DFT results

compound  space group  theory  remark  highest zone-center phonon frequency [cm⁻¹]
Li2VNiS4  C2/m, monoclinic  SevenNet-0 (machine-learned potential)  without LO-TO splitting  306